Sc3Zr2Co2 (C2/m, monoclinic), at 8 GPa / r²SCAN / cell parameter a: 10.77 Å / cell parameter along the b axis: 3.172 Å / c: 8.117 Å / crystallographic density Dx: 5.739 g cm⁻³ / nearest-neighbor distance averaged over all atoms: 2.518 Å / shortest center-to-vertex distance in the Co coordination polyhedron: 2.470 Å
Ni2AgIn4 (R-3m, rhombohedral) / SevenNet-0 (machine-learned potential) / bulk modulus: 74 GPa
MoFe4Au (F-43m) / TM (remark: doubtful) / net magnetization: 1.09 μ_B/atom
Y2MnRu2 (Immm, orthorhombic) / r²SCAN / bulk modulus: 102 GPa
LaCoSn4 (Cmcm) / WC / D(E) averaged from about 0.4 eV below to about 0.4 eV above EF: 0.623 states/eV per atom
Ta7Pt6 (R-3m, rhombohedral) / EAM (force field) (remark: without LO-TO splitting) / highest-frequency Γ mode without LO–TO splitting: 202 cm⁻¹
ScPtCuSn (F-43m, cubic) / HSE12s / calculated electronic band gap: 0.00 eV
Pb2SnZnS4 (Pm, monoclinic), at 2 GPa / r²SCAN / calculated smallest valence-to-conduction band gap at the same k-point: 1.684 eV
Rb3TeO3F3 (R3, rhombohedral), on the lattice of Cs3TeO3F3 / PBEsol / bulk modulus: 15 GPa
Ba3IrO6 (C2/m) / HSE06 / formation energy per atom: -2.03 eV atom⁻¹
Ca2BiTaO6 (Amm2) / PBEsol / formation energy per atom: -2.45 eV atom⁻¹
Fe3PtPd2Ni2 (Amm2, orthorhombic) / PBEsol+DMFT / long-time d-shell moment in the paramagnet (maximum over sites): 2.742 Bohr magnetons / maximum equal-time d-shell moment: 2.902 Bohr magnetons
SrCa2N2 (P-3m1) / vdW-DF3-opt2 (remark: without LO-TO splitting) / highest-frequency Γ mode without LO–TO splitting: 394 cm⁻¹
Nb3WFe2 (P4/mmm, tetragonal), spins alternating (110) planes / vdW-DF-cx / D(E) averaged from about 0.4 eV below to about 0.4 eV above EF: 0.998 states/eV per atom / maximum atom-resolved spin moment: 1.022 Bohr magnetons
Rb3CoH6 (Fm-3m, cubic) / HSE06 / E_onset (α = 10 μm⁻¹): 5.258 eV / R at 589 nm: 8.270 % / n(589 nm): 1.807 / extinction coefficient k at 589 nm: 0.000 / n(193 nm): 1.928 / extinction coefficient k at 193 nm: 1.171
VNiAs (Pnma, orthorhombic) / PBEsol / cell volume per atom: 12.6 A^3/atom
BaSiO3 (R-3m) / TASK / calculated smallest valence-to-conduction band gap at the same k-point: 5.908 eV
FeCoPd4Ni5 (Cm, monoclinic), +3% biaxial strain in the (001) plane / PBEsol / cell parameter a: 13.49 Å / cell parameter along the b axis: 3.757 Å / c: 5.606 Å / crystallographic density Dx: 10.07 g cm⁻³ / nearest-neighbor distance averaged over all atoms: 2.468 Å / shortest center-to-vertex distance in the Co coordination polyhedron: 2.439 Å
LiAgC2 (P-6m2) / WC / formation energy per atom: 0.43 eV atom⁻¹
CuCoSnS4 (Imma, orthorhombic) / r2SCAN+rVV10 / effective mass of electrons: 0.64 m_e
MgPb2SnTe3S (Pm, monoclinic) / PET-MAD-S 1.6 (machine-learned potential) / bulk modulus: 32 GPa
Nb6MoPd (I4/mmm, tetragonal), -1.5% biaxial strain in the (110) plane / vdW-DF-cx / D(E) averaged from about 0.2 eV below to about 0.2 eV above EF: 0.796 states/eV per atom
InTa3Bi5 (P6/mmm, hexagonal) / WC / calculated electronic band gap: 0.00 eV
BaSr2CdTe4 (P2/m) / B1WC / calculated smallest valence-to-conduction band gap at the same k-point: 1.464 eV
HgIn4Sb4Te (R3m) / SOGGA / cell volume per atom: 34.3 A^3/atom
ScIn3Se4Te2 (Cm, monoclinic) / PET-OMat-S+D3(BJ) (machine-learned potential) / cell volume per atom: 28.8 A^3/atom
RhZn2Ga (P21/m, monoclinic), -1% biaxial strain in the (001) plane / r²SCAN / first-shell Zn bond distance (max.): 2.835 Å / relative change in the (001) interplanar spacing: 0.812 %
In5AlP3Sb3 (Amm2, orthorhombic) / PBEsol (remark: without LO-TO splitting) / highest-frequency Γ mode without LO–TO splitting: 295 cm⁻¹
Ti3S4SeTe (P3m1, trigonal) / rev-vdW-DF2 / cell volume per atom: 20.4 A^3/atom
IrIn6O12 (R-3) / r²SCAN / cell parameter a: 9.511 Å / c: 8.975 Å / crystallographic density Dx: 7.604 g cm⁻³ / nearest-neighbor distance averaged over all atoms: 2.030 Å / shortest center-to-vertex distance in the In coordination polyhedron: 2.079 Å / first-shell In bond distance (max.): 2.274 Å
B1 quicklime / rev-vdW-DF2 / modulus of rigidity (Hill average): 79.69 GPa / Young's modulus (Voigt–Reuss–Hill average): 193.5 GPa / Hill-averaged Poisson ratio: 0.214; vs experiment: shear modulus = 76.1 GPa (polycrystal, 298 K), Young's modulus = 181 GPa (polycrystal, 273 K), Poisson's ratio = 0.21 (polycrystal, 298 K)
MgZr4N5 (I4/m, tetragonal) / MS0 (remark: doubtful: it includes the strain energy of another functional's geometry) / formation energy per atom: -1.71 eV atom⁻¹